DFT results

monoclinic ordered Sc0.5Al0.5N [Cm]
functional: DFT (PBE)
remark: doubtful: the cell and its end members may not have kept one structure
energy of mixing from AlN and ScN in the P63mc structure: 109.6 meV/atom

trigonal scandium aluminum nitride Sc5AlN6 [P31m]
functional: DFT (LDA)
remark: doubtful: the cell and its end members may not have kept one structure
energy of mixing from AlN and ScN in the P63mc structure: 63.16 meV/atom